DFT results

Calculations on O-site F (F_O) in alpha-quartz GeO2 (dopant: F, 5.56%) with GGA-PBEsol yield an a-axis lattice constant of 5.059 angstrom, a unit-cell edge length c of 5.739 angstrom, an average distance from the dopant site to its 2 nearest neighbors of 1.936 angstrom and a ΔV/V (per-atom volumes) of 2.844 %.